Within optB88-vdW, the (11-20) surface of ZrNb3Al2C2 (P3m1) (6.3 Å film) is found to have a work function of 3.08 eV.
Within EV93, a 2D form of ZrF₄ (Ccce) (3L) is found to have an ionization energy of 9.34 eV.
Within HSE06, a neutral barium interstitial in Ba₄NiSbO₈ (Cmmm) (28-atom simulation cell) is found to have a calculated widest gap near the Fermi level of 3.755 eV, a calculated gap between filled and empty levels of 3.755 eV, a net spin moment of the cell of 4 μB and a largest spin moment on one atom of 1.714 μB.
Within PBEsol, Si substituting for Mg in wolframite-type MgMoO4 (P2/c) (1 in 4) is found to have a net spin moment of the cell of 0.003 μB.